At the r2SCAN with HSE06 band edges level, a carbon dopant on an indium site in tetragonal AlInP₂ (space group P4̄m2, tetragonal) (remark: such peaks were too low in GaN; this method missed its lab check on levels) shows a luminescence band maximum for radiative capture of a hole by the defect with charge 0 of 0.56 eV.